Compound, Space group, System, Theory, Remark, Result
beta-gallium oxide, -, "C–F complex (C(O)–F(O)), global-minimum configuration found for each charge state", HSE06 hybrid DFT, not checked against measurements, "minimum principal component of the elastic dipole tensor, charge state +1, Fermi level at the valence band maximum (positive for expansion) -2.8 eV; intermediate principal value of the elastic dipole tensor (positive = expansive) for charge state +1, Fermi level at the VBM 12.0 eV; largest elastic dipole eigenvalue at charge +1, Fermi energy at the valence-band maximum (positive if the lattice expands) 14.0 eV"
beta-Si3N4, P63/m, "P on Si's site next to interstitial H, in its lowest form at each charge", r2SCAN meta-GGA, not checked against measurements, "minimum principal component of the elastic dipole tensor, charge state -2, Fermi level at the valence band maximum (positive for expansion) 5.4 eV; intermediate principal value of the elastic dipole tensor (positive = expansive) for charge state -2, Fermi level at the VBM 11.7 eV; largest elastic dipole eigenvalue at charge -2, Fermi energy at the valence-band maximum (positive if the lattice expands) 16.4 eV"